Calculated properties

Calculations on a Ga dangling bond with three N back-bonds and added SH near the SiO2 interface on the polar faces of GaN (0.7 Å deep in GaN, interface 1, Ga-face (0001) GaN/SiO2) with TASK (remark: one site in one model; a lower structure may be missing; the passivant also bonds to other atoms; a nearby site is lower; a lower state of another sort isn't counted; its depth differs with its charge; the same calculation in HSE06 missed its lab check) yield a defect transition level (+2/0) above EV of GaN of 0.34 eV.
Calculations on a near-interface interstitial O atom in the Al2SiO5-on-GaN(0001) stack (depth 1.3 Å in a-Al2SiO5 from interface 2 (N-face GaN (000-1) against Al2SiO5), coordinated by 2 Al and 1 Si at q = +2, by 3 Al at q = -2) with r²SCAN (remark: one site in one model; a metastable level in HSE06; the glass itself may hold the carrier; includes a wider rearrangement of the stack; its depth differs with its charge; the same calculation in HSE06 missed its lab check) yield a defect transition level (-1/-2) above EV of GaN of 0.27 eV.
With TASK, we obtain for V_N near the interface of coherently strained Al0.5Ga0.5N on GaN(0001) (6.0 Å into the Al0.5Ga0.5N from interface 1, the Ga-face (0001) of GaN against Al0.5Ga0.5N, site bonded to 2 Al + 2 Ga) (remark: one site in one model; the same calculation in HSE06 missed its lab check) a defect transition level (+3/+1) above EV of GaN of 0.20 eV and a defect transition level (+1/0) above EV of GaN of 2.96 eV.
With r²SCAN, we obtain for an interfacial N dangling bond backed by three Ga, with F added, in Si3N4 on the polar faces of GaN (1.1 Å deep in GaN, interface 2, N-face (000-1) GaN/Si3N4) (remark: one site in one model; a lower structure may be missing; the passivant doesn't stay bonded at the defect; the defect moves or rebonds away from this site; a nearby site is lower; a lower state of another sort isn't counted; its depth differs with its charge; the same calculation in HSE06 missed its lab check) a defect transition level (0/-1) above EV of GaN of 0.18 eV.
Calculations on an O vacancy with added H near the Al2O3/GaN(0001) interface (interface 1 between GaN (Ga face, (0001)) and amorphous Al2O3, 1.1 Å into the Al2O3) with TASK (remark: one site in one model; the passivant doesn't stay bonded at the defect; includes a wider rearrangement of the stack; the same calculation in HSE06 missed its lab check) yield a defect transition level (+3/+1) above EV of GaN of 0.50 eV.
With r²SCAN, we obtain for a Ga vacancy near the interface of a HfO2 layer on a GaN(0001) substrate (6.1 Å into the GaN from interface 1 (Ga-face (0001) GaN against HfO2), site bonded to 4 N) (remark: one site in one model; a metastable level in HSE06; the defect moves or rebonds away from this site; the same calculation in HSE06 missed its lab check) a defect transition level (+3/+2) above EV of GaN of 0.55 eV.
Calculations on V_Al near the interface of coherently strained Al0.25Ga0.75N on GaN(0001) (GaN (000-1) N-face against Al0.25Ga0.75N, interface 2, 3.5 Å into Al0.25Ga0.75N, site bonded to 4 N) with r²SCAN (remark: one site in one model; one charge is only metastable; the defect moves or rebonds away from this site; the same calculation in HSE06 missed its lab check) yield a defect transition level (+4/+3) above EV of GaN of -0.49 eV.